r²SCAN predicts that W on In's site with added H near the interface of amorphous Al2O3 on bixbyite In2O3(001) (6.6 Å into the bixbyite In2O3 from interface 1) (remark: one site in one model; one charge is only metastable; the passivant doesn't stay bonded at the defect; an unsure charge correction; the same calculation in HSE06 missed its lab check) has an ε(+4/+3) relative to the valence band maximum of bixbyite In2O3 of 1.84 eV.